DFT results

DFT (r2SCAN) predicts that K₃LaSb₂O₆ (space group P3̄m1) has a nearest-neighbour bond length d(Sb–O) of 1.93 Å, a nearest-neighbour bond length d(La–O) of 2.39 Å and a nearest-neighbour bond length d(K–O) of 2.87 Å.
r2SCAN+rVV10 predicts that C₁₃H₁₂S₂ (space group P2₁2₁2) has a nearest-neighbour bond length d(C–H) of 1.08 Å, a C–C nearest-neighbor distance of 1.39 Å and a nearest-neighbour bond length d(C–S) of 1.76 Å.
r2SCAN+rVV10 predicts that C₁₆H₁₂Ca₃N₂O₁₆ (space group P1̄) has a nearest-neighbour bond length d(O–H) of 0.98 Å, a nearest-neighbour bond length d(C–H) of 1.08 Å, a nearest-neighbour bond length d(C–O) of 1.25 Å, a nearest-neighbour bond length d(C–N) of 1.33 Å, a C–C nearest-neighbor distance of 1.39 Å and a nearest-neighbour bond length d(Ca–O) of 2.27 Å.
DFT (r2SCAN) gives the palladium bismuth antimonide Pd₃BiSb (space group C2/m) a nearest-neighbour bond length d(Pd–Sb) of 2.64 Å and a nearest-neighbour bond length d(Pd–Bi) of 2.93 Å.
r2SCAN+rVV10 gives PdCr3Te8 (space group R-3m) a nearest-neighbour bond length d(Cr–Te) of 2.69 Å and a nearest-neighbour bond length d(Pd–Te) of 2.70 Å.
DFT (r2SCAN) predicts that La2PdSn3 (space group Pmm2) has a nearest-neighbour bond length d(Pd–Sn) of 2.61 Å, a Sn–Sn nearest-neighbor distance of 2.81 Å, a nearest-neighbour bond length d(La–Pd) of 3.30 Å and a nearest-neighbour bond length d(La–Sn) of 3.33 Å.
DFT (r2SCAN) predicts that the barium lead cerium oxide Ba₂PbCeO₆ (space group R3̄) has a nearest-neighbour bond length d(Pb–O) of 2.18 Å, a nearest-neighbour bond length d(Ce–O) of 2.22 Å and a nearest-neighbour bond length d(Ba–O) of 2.75 Å.
DFT (r2SCAN) gives Y₃CSe (space group C2/c) a nearest-neighbour bond length d(Y–C) of 2.40 Å and a nearest-neighbour bond length d(Y–Se) of 2.83 Å.
DFT (r2SCAN) predicts that intermetallic Ba₃Ir₄Zn₄ (space group I4̄3m) has a nearest-neighbour bond length d(Ir–Zn) of 2.51 Å and a nearest-neighbour bond length d(Ba–Zn) of 3.25 Å.
r2SCAN+rVV10 gives Sm(NO₃)₃·6H₂O (space group P1̄) a nearest-neighbour bond length d(H–O) of 0.97 Å, a nearest-neighbour bond length d(N–O) of 1.22 Å and a nearest-neighbour bond length d(Sm–O) of 2.36 Å.
DFT (r2SCAN) gives ordered Cu₃Ge₀.₂₅Si₀.₇₅ (space group P4/mmm) a nearest-neighbour bond length d(Cu–Si) of 2.53 Å, a Cu–Cu nearest-neighbor distance of 2.54 Å and a nearest-neighbour bond length d(Cu–Ge) of 2.56 Å.
DFT (r2SCAN) predicts that intermetallic HfVPd₁₄ (space group P4/mmm) has a nearest-neighbour bond length d(V–Pd) of 2.73 Å, a Pd–Pd nearest-neighbor distance of 2.74 Å and a nearest-neighbour bond length d(Hf–Pd) of 2.76 Å.
r2SCAN+U predicts that CrPO₄·H₂O (space group C2/c) has a nearest-neighbour bond length d(H–O) of 1.03 Å, a nearest-neighbour bond length d(P–O) of 1.52 Å and a nearest-neighbour bond length d(Cr–O) of 1.92 Å.
r2SCAN+rVV10 gives C₂H₉B₇Sb₂ (space group Pna2₁) a nearest-neighbour bond length d(C–H) of 1.09 Å, a nearest-neighbour bond length d(B–H) of 1.19 Å and a nearest-neighbour bond length d(C–Sb) of 2.23 Å.
r2SCAN+rVV10 predicts that the cesium potassium lead chloride CsK₂PbCl₅ (space group Immm) has a nearest-neighbour bond length d(Pb–Cl) of 2.73 Å, a nearest-neighbour bond length d(K–Cl) of 3.04 Å and a nearest-neighbour bond length d(Cs–Cl) of 3.80 Å.
r2SCAN+rVV10 gives Hf₂PS₂ (space group R3̄m) a nearest-neighbour bond length d(Hf–S) of 2.54 Å and a nearest-neighbour bond length d(Hf–P) of 2.61 Å.
r2SCAN+rVV10 gives BaGdAgPo₃ (space group Cmcm) a nearest-neighbour bond length d(Ag–Po) of 2.87 Å, a nearest-neighbour bond length d(Gd–Po) of 3.19 Å and a nearest-neighbour bond length d(Ba–Po) of 3.55 Å.
r2SCAN+U+rVV10 predicts that the manganese scandium indium bromide MnScInBr₆ (space group P312) has a nearest-neighbour bond length d(Sc–Br) of 2.65 Å, a nearest-neighbour bond length d(Mn–Br) of 2.69 Å and a nearest-neighbour bond length d(In–Br) of 3.21 Å.
r2SCAN+rVV10 gives Cs₃Pb₂I₃Cl₄ (space group Immm) a nearest-neighbour bond length d(Pb–Cl) of 2.76 Å, a nearest-neighbour bond length d(Pb–I) of 3.14 Å, a nearest-neighbour bond length d(Cs–Cl) of 3.35 Å and a nearest-neighbour bond length d(Cs–I) of 3.88 Å.
DFT (r2SCAN) gives the zirconium bismuth arsenide Zr₂BiAs (space group P6₃/mmc) a nearest-neighbour bond length d(Zr–As) of 2.69 Å and a nearest-neighbour bond length d(Zr–Bi) of 3.03 Å.
r2SCAN+rVV10 gives the lutetium iridium bromide Lu₆IrBr₁₀ (space group P1̄) a nearest-neighbour bond length d(Lu–Ir) of 2.58 Å and a nearest-neighbour bond length d(Lu–Br) of 2.74 Å.
r2SCAN+rVV10 gives KIn5Te8 (space group C2/m) a nearest-neighbour bond length d(In–Te) of 2.74 Å and a nearest-neighbour bond length d(K–Te) of 3.49 Å.
DFT (r2SCAN) predicts that the rubidium potassium mercury oxide Rb₄K₂Hg₂O (space group C2/m) has a nearest-neighbour bond length d(K–O) of 2.57 Å, a nearest-neighbour bond length d(Rb–O) of 2.76 Å and a Hg–Hg nearest-neighbor distance of 2.94 Å.
DFT (r2SCAN) gives the silver copper plutonium oxide Ag₂CuPuO₆ (space group C2/m) a nearest-neighbour bond length d(Cu–O) of 1.84 Å, a nearest-neighbour bond length d(Pu–O) of 1.84 Å and a nearest-neighbour bond length d(Ag–O) of 2.23 Å.
DFT (r2SCAN) gives NiInHfS3 (space group P-1) a nearest-neighbour bond length d(Ni–S) of 2.26 Å, a nearest-neighbour bond length d(Hf–S) of 2.53 Å and a nearest-neighbour bond length d(In–S) of 3.03 Å.
DFT (r2SCAN) predicts that Cu2S2O7 (space group C2/c) has a nearest-neighbour bond length d(S–O) of 1.43 Å and a nearest-neighbour bond length d(Cu–O) of 1.87 Å.
r2SCAN+rVV10 predicts that the rubidium calcium chloride Rb₆CaCl₈ (space group R3̄) has a nearest-neighbour bond length d(Ca–Cl) of 2.74 Å and a nearest-neighbour bond length d(Rb–Cl) of 3.25 Å.
DFT (r2SCAN) gives intermetallic Mg₂HfPd₃ (space group Cmmm) a nearest-neighbour bond length d(Hf–Pd) of 2.74 Å and a nearest-neighbour bond length d(Mg–Pd) of 2.80 Å.
r2SCAN+rVV10 predicts that C₁₆H₁₃BrO₂ (space group Cc) has a nearest-neighbour bond length d(C–H) of 1.08 Å, a nearest-neighbour bond length d(C–O) of 1.36 Å, a C–C nearest-neighbor distance of 1.37 Å and a nearest-neighbour bond length d(C–Br) of 1.91 Å.
DFT (r2SCAN) predicts that intermetallic ScNbPd₂Sn₂ (space group Pmn2₁) has a nearest-neighbour bond length d(Nb–Pd) of 2.61 Å, a nearest-neighbour bond length d(Pd–Sn) of 2.67 Å and a nearest-neighbour bond length d(Sc–Pd) of 2.73 Å.
DFT (r2SCAN) predicts that Hf6RhIr5 (space group C2/m) has a nearest-neighbour bond length d(Hf–Ir) of 2.71 Å and a nearest-neighbour bond length d(Hf–Rh) of 2.72 Å.
DFT (r2SCAN) gives the yttrium nickel phosphide Y₃Ni₇P₄ (space group C2/m) a nearest-neighbour bond length d(Ni–P) of 2.27 Å and a nearest-neighbour bond length d(Y–P) of 2.81 Å.